Simulation summary

Cs$_{3}$Sr$_{2}$CaBr$_{9}$ (P$\bar{3}$m1) was studied in r2SCAN+rVV10, where its energy of formation equals -2.3 eV per atom.
Within r2SCAN+rVV10, C₁₄H₁₂AgN₃O₅ (P1̄) is found to have an energy of formation of -0.2 eV per atom.
CaAgGa (Pnma) was studied in r2SCAN meta-GGA, where its energy of formation equals -0.4 eV per atom.
Cu$_{9}$(PO$_{4}$)$_{8}$ (P$\bar{1}$) was studied in r2SCAN meta-GGA, where its energy of formation equals -1.6 eV per atom.
La$_{3}$IrPt (C2/m) was studied in r2SCAN meta-GGA, where its energy of formation equals -0.9 eV per atom.
Within r2SCAN+rVV10, MnONH (R3m) is found to have an energy of formation of -1.1 eV per atom.
Within r2SCAN meta-GGA, CaIrPtSi2 (P4/nmm) is found to have an energy of formation of -1.0 eV per atom.
Within r2SCAN+U, SrMg2NiF8 (Cmmm) is found to have an energy of formation of -3.5 eV per atom.
Within r2SCAN meta-GGA, NbMnAu$_{2}$ (P4/mmm) is found to have an energy of formation of -0.2 eV per atom.
Ba2PdPt3As4 (P-4m2) was studied in r2SCAN meta-GGA, where its energy of formation equals -0.9 eV per atom.
Mg$_{4}$Zn$_{3}$Sn (P4/mmm) was studied in r2SCAN meta-GGA, where its energy of formation equals -0.1 eV per atom.
Within r2SCAN+rVV10, Ba$_{3}$Ge$_{2}$Bi$_{2}$ (Immm) is found to have an energy of formation of -0.8 eV per atom.
Within r2SCAN meta-GGA, CaPd4As2 (Cmmm) is found to have an energy of formation of -0.7 eV per atom.
Ni$_{7}$GeSb$_{2}$ (I4/mmm) was studied in r2SCAN meta-GGA, where its energy of formation equals -0.1 eV per atom.
Within r2SCAN meta-GGA, Sr$_{6}$Ge$_{2}$N (P2$_{1}$/c) is found to have an energy of formation of -0.7 eV per atom.
MgPd$_{6}$Cu (P4/mmm) was studied in r2SCAN meta-GGA, where its energy of formation equals -0.3 eV per atom.
La$_{2}$PtSn$_{3}$ (Cm) was studied in r2SCAN meta-GGA, where its energy of formation equals -0.9 eV per atom.
Within r2SCAN meta-GGA, La$_{4}$CTe (C2/c) is found to have an energy of formation of -0.7 eV per atom.
Within r2SCAN+U+rVV10, Rb$_{2}$ZnMnCl$_{6}$ (Fm$\bar{3}$m) is found to have an energy of formation of -1.8 eV per atom.
C4H6FeO6 (P212121) was studied in r2SCAN+U+rVV10, where its energy of formation equals -0.9 eV per atom.
YPt9Ga2 (P4/mmm) was studied in r2SCAN meta-GGA, where its energy of formation equals -0.7 eV per atom.
Ca$_{2}$MnO$_{3}$ (Immm) was studied in r2SCAN+U, where its energy of formation equals -2.8 eV per atom.
Within r2SCAN+U, Rb$_{2}$KPuO$_{5}$ (Immm) is found to have an energy of formation of -2.2 eV per atom.
Within r2SCAN meta-GGA, La$_{2}$PdCu$_{5}$ (Cmcm) is found to have an energy of formation of -0.3 eV per atom.
RhPdSb (P4/nmm) was studied in r2SCAN meta-GGA, where its energy of formation equals -0.5 eV per atom.
SrAu$_{9}$Al$_{2}$ (I4$_{1}$/amd) was studied in r2SCAN meta-GGA, where its energy of formation equals -0.4 eV per atom.
LaPtAuIn$_{2}$ (P4/nmm) was studied in r2SCAN meta-GGA, where its energy of formation equals -0.8 eV per atom.
ZrFeIrIn (F-43m) was studied in r2SCAN meta-GGA, where its energy of formation equals -0.4 eV per atom.
YSc$_{2}$Au$_{6}$ (C2/m) was studied in r2SCAN meta-GGA, where its energy of formation equals -0.8 eV per atom.
Within r2SCAN+rVV10, UIBr$_{6}$ (C2/m) is found to have an energy of formation of -1.0 eV per atom.
Within r2SCAN meta-GGA, YAu$_{3}$Al (P2$_{1}$/m) is found to have an energy of formation of -0.7 eV per atom.
Within r2SCAN meta-GGA, Ca$_{4}$GeN$_{4}$ (P$\bar{1}$) is found to have an energy of formation of -1.0 eV per atom.